First-principles data

crystal  symmetry  system  theory  remark  work function [eV]
Hf$_4$NbC$_5$(100) surface  I4/m  10.8 Å film  r2SCAN  -  3.6
TiWO$_3$(100) surface  C2/m  10.4 Å film  HSE06  -  3.8
Hf$_2$TiTe$_6$  -  neutral missing Te atom (next to 3 Hf) in a sheet, 27-atom cell  rev-vdW-DF2  -  4.7
BaAgZn$_2$(11-20) surface  R3m  11.2 Å film  MGGAC  -  3.0
SrY$_4$In$_5$(110) surface  P4/mmm  10.6 Å film  HSE12s  -  3.5
CaInN  -  (100) film, about 11 Å thick (on the ordered crystal's own axes)  HISS  doubtful  3.1
Mo3CoNi2Si3  Imm2  (100) surface, 3.7 Å film  r2SCAN+rVV10  -  4.6
Mn$_2$Al$_3$Si$_2$(010) surface  Cm  6.0 Å film  r2SCAN  doubtful  4.3